Within transition-state theory on optB88-vdW//r²SCAN+rVV10, the reaction RuO4 → RuO4* (in which the surface's Si-N bond parts) at a full inhibitor layer of acetic acid (bound by AcOH + NH2* → C2H3O2* + NH3; 4.3 per nm²) on amorphous Si₃N₄ film surface with NH₂ and NH site densities of 4.3 and 4.3 nm⁻², respectively (1.16 nm² cell, gas at 10 Pa) (remark: not checked against measurements; from a constrained structure, not a true saddle; its edge-sharing tetrahedra may be unusually reactive; its electronic state is in doubt; one patch of a glass that a learned potential made; the slab has a lower form; with estimated vibrations) is found to have a base-10 logarithm of the unimolecular rate constant from the adsorbed state in s⁻¹ at 250 °C of -29.4.

Within r²SCAN on r²SCAN+rVV10 geometries, a C atom (in C8H10O2Ru; bonded to 3 H and C; one of 2 alike) of the adsorbed product of the step Ru(dmbd)(CO)3 → Ru(dmbd)(CO)2* + CO* (dmbd = 2,3-dimethylbutadiene) on bare Mo(110) (coverage 0.89 per nm²) (remark: the product may have lower forms) is found to have a ground-state partial charge on C from Bader analysis of 0.02 e and a spread of the C 1s initial-state shifts across like atoms (highest minus lowest) of 0.10 eV.